1. α-aluminum(III) oxide, N–N complex (NO–NO), charge -1, spin 1/2, about C1 symmetry, nucleus: Al with 5 O at 1.87 to 1.98 Å and 1 N at 1.99 Å, 4.58 Å from the atom with the most spin: HSE06 (remark: the isotropic part lacks core polarization) isotropic ²⁷Al hyperfine coupling a 49.0 MHz, axial ²⁷Al hyperfine coupling b (A∥ = a + 2b) 5.72 MHz
2. aluminium nitride, P atom occupying an Al lattice site (PAl), charge -3, spin 1/2, about C1 symmetry, nucleus: Al with 4 N at 1.85 to 1.90 Å, 4.67 Å from the atom with the most spin: r2SCAN on HSE06 geometries (remark: this charge is never the stable one; the isotropic part lacks core polarization) isotropic ²⁷Al hyperfine coupling a 13.0 MHz, axial ²⁷Al hyperfine coupling b (A∥ = a + 2b) 1.19 MHz